Computed values

Crystal & Space group & Case & experiment & Method & Remark & Result \\
\hline
LiPt$_2$Ga$_4$ & R$\bar{3}$m & - & - & DFT (r2SCAN) & - & ratio of the second-greatest to the greatest of the three principal plasma energies 1; share of sunlight that a flat surface absorbs 27 %; transmittance of daylight through a film 10 nm thick 48 %; plasmonic quality −ε1/ε2 at 800 nm 2.25; reflectance at 800 nm 85 %; contrast of the reflectance between polarisations at 800 nm 1 points \\
Hf5Ge3B & P63/mcm & - & - & DFT (r2SCAN) & - & volume 17.2 Å³/atom \\
Tc$_3$H & R$\bar{3}$c & - & - & DFT (r2SCAN) & - & net magnetic moment 0.00 μB/atom \\
Ba11AlSb3As6 & Iba2 & - & - & DFT (r2SCAN) & - & volume 36.8 Å³/atom \\
Ga$_4$As$_4$H$_4$IBr$_3$ & Pm & - & - & r2SCAN+rVV10 & - & bulk modulus 27 GPa \\
Pr$_2$Pt$_2$O$_7$ pyrochlore & - & temperature: 300 & - & Boltzmann equation in the hybrid HSE06 & - & mean lattice thermal conductivity at 300 K by the Boltzmann equation in HSE06 13.81 W/(m K); lattice thermal conductivity in its worst direction at 300 K by the Boltzmann equation in HSE06 13.81 W/(m K); ratio of the best direction's lattice thermal conductivity to the worst's at 300 K by the Boltzmann equation in HSE06 1.00; mean width of the phonons, as a share of their frequency, at 300 K by the Boltzmann equation in HSE06 1.50 %; share of the lattice thermal conductivity that is tunnelling between modes at 300 K by the Boltzmann equation in HSE06 4.00 % \\
Cs$_2$TlAs$_3$P$_4$ & Pnma & - & - & r2SCAN+rVV10 & - & bulk modulus 16 GPa \\
YAuO$_2$ & P2/c & wavelength: 193 & - & HSE06 with independent particles & - & absorption coefficient at 193 nm on HSE06's bands 64.59 per μm; electronic permittivity by independent particles on HSE06's bands 5.22 \\
CsGeSe2 & C2/m & - & - & r2SCAN+rVV10 & - & volume 35.2 Å³/atom \\
LiTaWO6 & R3 & - & - & DFT (r2SCAN) & - & bulk modulus 101 GPa \\
MnIr$_2$Se$_4$ & Fd$\bar{3}$m & - & - & hybrid DFT (HSE06) & - & calculated band gap 1.61 eV \\
ilmenite-type MgGeO$_3$ & R$\bar{3}$ & - & density 4.97 g/cm³ (ilmenite) & DFT (r2SCAN) & - & density 4.96 g/cm³; energy above competing phases 9 meV/atom; cohesive energy 5.16 eV/atom \\
CuAu-ordered GaAlN2 & P-4m2 & - & - & an optimally tuned hybrid (PBE-based, with a spin-orbit correction) & - & calculated excess of the least direct gap over the band gap, by the optimally tuned hybrid 0.00 eV \\
Y$_3$Re$_7$In$_2$ & R$\bar{3}$m & - & - & DFT (r2SCAN) & - & formation energy -0.05 eV/atom \\
ThNiSi & P63/mmc & - & - & DFT (r2SCAN) & - & shear modulus 43 GPa; Young's modulus 115 GPa \\
Ni$_3$GaB & Pm$\bar{3}$m & - & - & DFT (r2SCAN) & - & shear modulus 57 GPa; Young's modulus 156 GPa \\
MgAl$_2$Zr$_6$N$_9$ & R3m & - & - & DFT (r2SCAN) & - & least plasma energy over polarisations 0.10 eV; ratio of the second-greatest to the greatest of the three principal plasma energies 1; share of sunlight that a flat surface absorbs 27 %; transmittance of daylight through a film 200 nm thick 1 %; plasmonic quality −ε1/ε2 at 555 nm 3.46; reflectance at 555 nm 78 % \\
LaMoO$_3$ & Pnma & - & - & r2SCAN+U & - & density 6.98 g/cm³; energy above competing phases -72 meV/atom \\
LaInTe(102) slab & P4/nmm & - & - & r2SCAN+rVV10 & - & surface energy 0.53 J/m2 \\
TiGe$_2$O$_6$ & P4$_2$/mnm & temperature: 300, grain: 20 & - & DFT-PBEsol & - & lattice thermal conductivity in its best direction at 300 K by the Boltzmann equation in PBEsol 17.98 W/(m K); mean lattice thermal conductivity with one isotope of each element at 300 K by the Boltzmann equation in PBEsol 15.49 W/(m K); share of the heat-carrying phonons' scattering that is by four-phonon collisions at 300 K by the Boltzmann equation in PBEsol 4.6 %; free path beyond which half of the heat is carried at 300 K by the Boltzmann equation in PBEsol 41.6 nm; lattice thermal conductivity along a at 300 K by the Boltzmann equation in PBEsol 13.74 W/(m K); lattice thermal conductivity along b at 300 K by the Boltzmann equation in PBEsol 13.74 W/(m K) \\
Sc2BiSe & P63/mmc & - & - & DFT (r2SCAN) & - & phonon-limited resistivity at 300 K along the best direction in r2SCAN 37.06 μΩ cm; ratio of the highest to the lowest resistivity by direction in r2SCAN 5.04; phonon-limited resistivity at 77 K by Ziman's formula 7.40 μΩ cm; rise of the phonon-limited resistivity with temperature at 300 K in r2SCAN 0.365 % per K; Drude lifetime of the electrons at 300 K in r2SCAN 9.7 fs; plasma energy in r2SCAN 3.17 eV \\
NbTe$_3$Br & C2/c & temperature: 300 & - & Boltzmann equation in r2SCAN+rVV10 & - & mean lattice thermal conductivity at 300 K by the Boltzmann equation in r2SCAN 2.15 W/(m K); lattice thermal conductivity in its worst direction at 300 K by the Boltzmann equation in r2SCAN 0.44 W/(m K); ratio of the best direction's lattice thermal conductivity to the worst's at 300 K by the Boltzmann equation in r2SCAN 11.71; mean width of the phonons, as a share of their frequency, at 300 K by the Boltzmann equation in r2SCAN 1.80 %; share of the lattice thermal conductivity that is tunnelling between modes at 300 K by the Boltzmann equation in r2SCAN 4.00 % \\
Ta$_2$VWSe$_6$ & P6$_3$22 & - & - & DFT (r2SCAN) & the magnetic order is undecided & net magnetic moment 0.00 μB/atom \\
K$_2$Mg$_3$Te$_4$ & Pm & - & - & r2SCAN+rVV10 & without LO-TO splitting & highest zone-center phonon frequency 306 cm-1 \\
Fe$_5$Co$_5$Al$_6$Si$_4$ & I$\bar{4}$ & spin-orbit: if heavy & - & phonons alone in r2SCAN, at 300 K & - & phonon-limited resistivity at 300 K 2.48 μΩ cm; mean free path of electrons at 300 K in r2SCAN, with any correction for spin-orbit coupling 118.7 nm \\
Hf$_2$TiPt$_3$Zn$_3$(001) slab & Cmcm & - & - & DFT-PBEsol & - & surface energy 1.76 J/m2 \\
Ba$_4$As$_3$ & I$\bar{4}$3d & spin-orbit: if heavy & - & DFT (r2SCAN) & - & logarithmic mean energy of the phonons that couple in r2SCAN, with any correction for spin-orbit coupling 8.9 meV; London penetration depth without defects in r2SCAN, with any correction for spin-orbit coupling 157 nm; coherence length without defects in r2SCAN, with any correction for spin-orbit coupling 280 nm; product of λ and the phonons' mean square energy in r2SCAN, with any correction for spin-orbit coupling 50 meV² \\
(10-11)-oriented Au1 Sr2 Te1 surface & R-3m & - & - & r2SCAN+rVV10 & - & work function 2.86 eV \\
InSe & Pnnm & - & InSe (phase not stated): density 5.55 g/cm³ & r2SCAN+rVV10 & - & density 6.12 g/cm³; energy above competing phases 16 meV/atom; cohesive energy 3.31 eV/atom \\
MgSb$_2$O$_4$ & P4$_2$/mbc & - & density 5.09 g/cm³ & DFT (r2SCAN) & - & density 5.11 g/cm³; energy above competing phases -54 meV/atom; cohesive energy 4.48 eV/atom \\
HfZr$_2$O(010) slab & Pnna & - & - & DFT (r2SCAN) & - & surface energy 1.93 J/m2 \\
MnIrO$_4$ & Cmmm & double counting: following, bands: r2scan, kelvin: 600 & - & r2SCAN+DMFT at 600 K, paramagnetic, with an assumed rate for phonons & with mostly assumed scattering & resistivity at 600 K by DMFT 205 μΩ cm; Seebeck coefficient at 600 K by DMFT -4 μV/K \\